Calculated properties

[DD-r2SCAN] Si, C–C defect pair (CSi–CSi), μ_tot(q = 0) = 0 μB, μ_tot(q = -1) = 1 μB (remark: the spin is unsure; may be a broken-symmetry spin state; the pair isn't bound at some charges; other motions may carry the capture; such barriers missed their lab check, and real ones can be far lower): Eb (Marcus), electron capture, q = 0 = 0.78 eV
[HSE06] beta-Ga2O3, Ca–vacancy defect pair (CaGa–VO), 3 Ga around the O site (mean 1.91 Å) and 6 O around the Ga site (mean 2.00 Å), M = 1 μ_B for charge +2, 0 μ_B for charge +1, charge +2 in its metastable form (remark: the host also self-traps holes; from an extrapolated curve; such barriers missed their lab check, and real ones can be far lower): ΔEb for h⁺ capture (Marcus), initial charge state +1 = 0.17 eV
[HSE06] monoclinic HfO2 in P21/c, W on Hf's site next to a vacancy of O, on the O site with 4 Hf neighbours at a mean 2.20 Å, net spin 1 μB at charge +1 and 2 μB at charge 0 (remark: the host also self-traps holes; such barriers missed their lab check, and real ones can be far lower): ΔEb for h⁺ capture (Marcus), initial charge state 0 = 2.48 eV
[DD-r2SCAN] zinc-blende boron nitride, Cu-on-B substitution, spin magnetic moments of 2 and 1 μB in charge states 0 and -1, respectively, metastable in charge state 0 (remark: the carrier changes its orbital on the way; such barriers missed their lab check, and real ones can be far lower): ΔEb for h⁺ capture (Marcus), initial charge state -1 = 1.89 eV
[DD-r2SCAN] MgO (magnesium oxide), Ti at the Mg position (TiMg), μ_tot(q = +1) = 1 μB, μ_tot(q = 0) = 2 μB (remark: the carrier changes its orbital on the way; such barriers missed their lab check, and real ones can be far lower): Eb (Marcus), electron capture, q = +1 = 0.32 eV
[r²SCAN] alpha-Al2O3 in R-3c, interstitial Ni, net spin 1 μB at charge +3 and 2 μB at charge +2 (remark: from an extrapolated curve; such barriers missed their lab check, and real ones can be far lower): ΔEb for h⁺ capture (Marcus), initial charge state +2 = 0.22 eV
[r²SCAN] GaN (gallium nitride), Mn–S defect pair (MnGa–SN), μ_tot(q = +2) = 3 μB, μ_tot(q = +1) = 4 μB (remark: the pair isn't bound at some charges; such barriers missed their lab check, and real ones can be far lower): Eb (Marcus), electron capture, q = +2 = 1.24 eV, hole capture barrier Eb (classical, CCD, initial charge state q = +1) = 0.03 eV, ΔEb for h⁺ capture (Marcus), initial charge state +1 = 0.03 eV
[DD-r2SCAN] 4H-SiC in P6_3mc, P–P defect pair (PC–PSi), hk pair with h on the C sublattice and k on the Si sublattice, net magnetic moment 1 μB when the charge is +1 and 0 μB when it is 0 (remark: one charge is never the lowest (negative U); such barriers missed their lab check, and real ones can be far lower): Eb (Marcus), electron capture, q = +1 = 0.00 eV, ΔEb for h⁺ capture (Marcus), initial charge state 0 = 1.23 eV